DFT results

[LDA] rock-salt BaS (space group Fm-3m), at 1.5 GPa: isotropic Poisson ratio (VRH) = 0.287, polycrystalline longitudinal sound velocity = 4.535 km s⁻¹, shear sound speed (polycrystalline) = 2.478 km s⁻¹, θ_D from the mean sound velocity = 264.3 K